DFT results

Task: estimate the DFT (PBEsol) result for Nb$_{Hf}$ (13-fold site) in Hf$_6$RhSn$_2$ in P$\bar{6}$2m, No. 189 (1 out of 18).
Answer: density of states within about 0.4 eV of the Fermi level 0.793 states/eV per atom

Q: What does HSE06 hybrid DFT give for Ca$_4$In$_2$O in I4$_1$/amd, No. 141?
A: The density of states within about 0.4 eV of the Fermi level is 0.251 states/eV per atom.

Q: What does DFT (PBEsol) give for Nb$_{Hf}^{0}$ (11-fold site) in Hf$_6$NbSn$_2$ in P31m, No. 157 (27-atom supercell)?
A: The density of states within about 0.4 eV of the Fermi level is 0.795 states/eV per atom.

Q: What does DFT (PBEsol) give for Pt$_{Cu}$ in BeCu$_2$I$_4$ in I$\bar{4}$2m, No. 121 (1 out of 10)?
A: The theoretical widest gap near the Fermi level is 1.892 eV and the theoretical gap between filled and empty levels is 0.000 eV.

Task: estimate the OFR2 result for a free-standing 2D crystal of MoSeTe in Pnnm, No. 58 (3L).
Answer: theoretical band gap 1.04 eV

Q: What does DFT-LDA give for WSeS in C2/m, No. 12 (remark: doubtful: it includes the strain energy of another functional's geometry)?
A: The energy of mixing from WSe2 and WS2 in the P63/mmc structure is 0.341 meV/atom.

Q: What does DFT (PBEsol) give for Ba$_2$Sr$_2$Au$_2$O in I4/mmm, No. 139?
A: The density of states within about 0.4 eV of the Fermi level is 0.639 states/eV per atom.

Task: estimate the MACE-MPA-0 (machine-learned potential) result for Au$_4$Zn in R$\bar{3}$m, No. 166.
Answer: volume 17.5 Å³ per atom

Task: estimate the r2SCAN meta-GGA result for the (101) Nb$_5$Mn surface in P4/mmm, No. 123 (9.1 Å slab).
Answer: density of states within about 0.2 eV of the Fermi level 0.999 states/eV per atom

Task: estimate the DFT (PBEsol) result for V$_{Hf}^{0}$ (site 2 of 2) in Hf$_4$ZnInC$_2$ in P$\bar{6}$m2, No. 187 (32-atom supercell).
Answer: density of states within about 0.4 eV of the Fermi level 0.469 states/eV per atom

Task: estimate the r2SCAN+SOC result for a neutral Y interstitial in CaYSc2Se4 in P2/m (32-atom cell).
Answer: density of states within about 0.4 eV of the Fermi level 0.517 states/eV per atom

Task: estimate the DFT-LDA result for ZnSe$_2$ in Fm$\bar{3}$m, No. 225.
Answer: volume 20.8 Å³ per atom

Task: estimate the r2SCAN meta-GGA result for Bi substituting for V in V3S4 in P63/m (1 in 12).
Answer: density of states within about 0.4 eV of the Fermi level 0.470 states/eV per atom

Q: What does HSE06 hybrid DFT give for S substituting for Se in Hf5Se4 in I4/m (1 in 12)?
A: The density of states within about 0.4 eV of the Fermi level is 0.361 states/eV per atom.

Q: What does rev-vdW-DF2 give for the (100) ordered Hf$_{0.8}$Ti$_{0.2}$C surface in I4/m, No. 87 (7.2 Å slab)?
A: The density of states within about 0.2 eV of the Fermi level is 0.117 states/eV per atom.

Task: estimate the HSE06+D3(BJ) result for Ti2VS4Te2 in C2/m.
Answer: net moment 0.20 μB per atom

Q: What does r2SCAN meta-GGA give for MgZrO$_3$ in R$\bar{3}$, No. 148?
A: The lattice constant a is 5.335 Å and the lattice constant c is 14.12 Å.

Task: estimate the DFT (PBEsol) result for V$_{P}^{0}$ in Al$_4$P$_2$AsSb in Amm2, No. 38 (48-atom supercell) (remark: doubtful).
Answer: net spin moment of the cell 0.210 μB and largest spin moment on one atom 0.021 μB

Q: What does PET-OMat-S (machine-learned potential) give for Al8SiCN4S2 in Amm2?
A: The shear modulus (Hill average) is 68.97 GPa, the Young's modulus (Hill average) is 174.2 GPa, the highest zone-centre vibration of the computed cell is 738.0 cm⁻¹, the energy of mixing from Al4CN2S and Al4SiN2S in the I-42m structure is 28.47 meV/atom, the Poisson's ratio (Hill average) is 0.263 and the longitudinal speed of sound in a polycrystal is 8.790 km/s.

Task: estimate the DFT (PBEsol) result for Ba$_2$Pt in R$\bar{3}$m, No. 166.
Answer: energy of formation -0.60 eV per atom

Task: estimate the optB88-vdW result for SrIrSi in P4/nmm.
Answer: density of states within about 0.4 eV of the Fermi level 0.473 states/eV per atom

Task: estimate the r2SCAN meta-GGA result for Mg substituting for Ag in Ba5Ag in P4/mmm (1 in 4).
Answer: density of states within about 0.4 eV of the Fermi level 1.393 states/eV per atom

Task: estimate the rMGGAC result for RhPt$_3$Cu$_{12}$ in P4/mmm, No. 123.
Answer: density of states within about 0.4 eV of the Fermi level 0.549 states/eV per atom

Q: What does HSE06 hybrid DFT give for KAg$_2$VO$_4$ in I$\bar{4}$2m, No. 121?
A: The mean electron mass is 0.91 electron masses.

Task: estimate the r2SCAN meta-GGA result for V$_{Se}^{0}$ in Sc$_3$SeS$_2$ in Immm, No. 71 (30-atom supercell).
Answer: mean outward shift of the defect site's first shell of neighbours -0.097 Å and largest shift of a host atom 0.173 Å

Q: What does r2SCAN+D3(BJ) give for Br$_{Te}$ (site 2 of 3) in HfPd$_2$Te$_6$ in P$\bar{3}$m1, No. 164 (1 out of 24)?
A: The density of states within about 0.4 eV of the Fermi level is 0.435 states/eV per atom.

Task: estimate the DFT (PBEsol) result for Sc$_{Ge}^{0}$ in Sc$_3$Fe$_4$Ge$_2$Si$_2$ in Immm, No. 71 (33-atom supercell) (remark: not the ground state).
Answer: density of states within about 0.4 eV of the Fermi level 0.871 states/eV per atom, spin polarisation near the Fermi level -32.66 %, net spin moment of the cell 15.64 μB and largest spin moment on one atom 1.570 μB

Task: estimate the r2SCAN+rVV10 result for Vac$_{Te}^{0}$ (site 3 of 4) in Mo$_3$VSe$_4$Te$_4$ in P3m1, No. 156 (36-atom supercell).
Answer: mean outward shift of the defect site's first shell of neighbours -0.008 Å and largest shift of a host atom 0.090 Å

Q: What does HSE06 hybrid DFT give for Al$_{Zn}$ (site 1 of 4) in Zn$_6$SeTe$_5$ in Pmm2, No. 25 (1 out of 12) (remark: doubtful)?
A: The substitution energy is 1.49 eV.

Q: What does r2SCAN+rVV10 give for Sn$_3$Ge$_5$Se$_5$Te$_3$ in Cm, No. 8?
A: The lattice constant a is 9.322 Å, the lattice constant b is 8.082 Å and the lattice constant c is 12.31 Å.

Task: estimate the vdW-DF-cx result for Ag$_{Sb}$ (3-fold site) in Sb$_2$AsS$_2$ in C2/m, No. 12 (1 out of 12) (remark: doubtful: it includes the strain energy of another functional's geometry).
Answer: substitution energy 1.59 eV

Q: What does DFT (PBEsol) give for Sn2TeSeO10 in C2?
A: The energy of formation is -1.05 eV per atom.